cubic MgHfNi2 intermetallic (Fm-3m) / PBEsol / DOS within ~0.2 eV of E_F 0.658 states/eV per atom / Fermi-surface average of v_F 5.164 10⁵ m/s / G_H 57.89 GPa / VRH-averaged elastic modulus E 152.4 GPa / C11 193.2 GPa / C12 110.7 GPa
rhombohedral In4GaAsBi4 (R3m) / BEEF-vdW / DOS within ~0.2 eV of E_F 0.116 states/eV per atom
rhombohedral SrCu intermetallic (R-3m), uniaxial strain ∥ [0001]: -2% / MN12-L / DOS within ~0.2 eV of E_F 0.632 states/eV per atom / Fermi-surface average of v_F 4.260 10⁵ m/s
orthorhombic Pt5Ag intermetallic (Cmmm), cell parameters taken from Pt5Cu / PBEsol / DOS within ~0.2 eV of E_F 1.064 states/eV per atom
tetragonal Ni4PtAl5 intermetallic (P4/mmm) / optB88-vdW / DOS within ~0.2 eV of E_F 0.389 states/eV per atom
orthorhombic nickel monosilicide (Pnma) / HSE06 / DOS within ~0.2 eV of E_F 0.185 states/eV per atom
Ra2LaMoO6 (Fm-3m) / PBEsol+U+SOC / DOS within ~0.2 eV of E_F 0.397 states/eV per atom
CrNi3S4 (P-43m) / optB88-vdW / DOS within ~0.2 eV of E_F 1.158 states/eV per atom
tetragonal Pd3Ag intermetallic (I4/mmm) / r2SCAN / DOS within ~0.2 eV of E_F 1.292 states/eV per atom / Fermi-surface average of v_F 2.527 10⁵ m/s / intraband plasma frequency ω_p (isotropic average) 4.853 eV / ω_p (basal plane) 5.265 eV / ρ_0λ averaged over transport directions 8.475 10⁻¹⁶ Ω m² / resistivity–mean free path product in the basal plane 7.721 10⁻¹⁶ Ω m²
hexagonal HfAl2 intermetallic (P6/mmm) / PBEsol / DOS within ~0.2 eV of E_F 0.436 states/eV per atom / Fermi-surface average of v_F 6.225 10⁵ m/s / G_H 67.76 GPa / VRH-averaged elastic modulus E 170.5 GPa / C11 195.9 GPa / C12 83.18 GPa
tetragonal iridium gallium germanide Ir4Ga3Ge (P4/mmm) / r2SCAN / DOS within ~0.2 eV of E_F 0.274 states/eV per atom
YLaAl4 (F-43m), on the lattice of YScAl4 / PBEsol+SOC / DOS within ~0.2 eV of E_F 0.647 states/eV per atom